PET-OMAD-S (machine-learned potential) gives tetragonal Ag3RhSc4 (P4/mmm) a ΔHf of -0.47 eV atom⁻¹. LAK predicts that tetragonal AlInAu2Y (P4/nmm) has a ΔHf of -0.55 eV atom⁻¹. PET-OMAD-S (machine-learned potential) predicts that tetragonal Zn2MgS2Se (I4mm) has a ΔHf of -0.81 eV atom⁻¹. DFT (PBEsol) predicts that orthorhombic AlGa6AsSb6 (Imm2) has a ΔHf of -0.15 eV atom⁻¹. DFT-LDA gives orthorhombic CuMgPI (Pmm2) (remark: doubtful: it includes the strain energy of another functional's geometry) a ΔHf of -0.34 eV atom⁻¹. r2SCAN+rVV10 gives monoclinic TiZr3Se2Te6 (P2/m) a ΔHf of -1.11 eV atom⁻¹. vdW-DF-cx predicts that tetragonal Hg3Ir4Si (I4/mmm) has a ΔHf of 0.06 eV atom⁻¹. revTPSS predicts that tetragonal Cr2Zr3C2N3 (I4mm) (remark: doubtful: it includes the strain energy of another functional's geometry) has a ΔHf of -0.93 eV atom⁻¹. TPSS predicts that rhombohedral AgSc5SeS7 (R3m) (remark: doubtful: it includes the strain energy of another functional's geometry) has a ΔHf of -1.73 eV atom⁻¹. hybrid DFT (HSE06) gives tetragonal Pd6MnAl (P4/mmm) (remark: doubtful) a ΔHf of -0.63 eV atom⁻¹. PET-OMat-S (machine-learned potential) gives cubic InCuNi2 (Fm-3m) a ΔHf of -0.05 eV atom⁻¹. MACE-MPA-0+D3(BJ) (machine-learned potential) gives trigonal RhCaO6Br (P312) a ΔHf of -1.03 eV atom⁻¹. DFT (r2SCAN) gives orthorhombic Au5Cr3 (Cmmm) (remark: not the ground state) a ΔHf of -0.02 eV atom⁻¹. DFT (r2SCAN) predicts that rhombohedral Ga6InP4As3 (R3m) has a ΔHf of -0.46 eV atom⁻¹. LAK predicts that trigonal B6P3BiSb2 (P3m1) has a ΔHf of 0.25 eV atom⁻¹. RPA@r2SCAN predicts that LiAlSe2 (R3m) has a ΔHf of -1.19 eV atom⁻¹.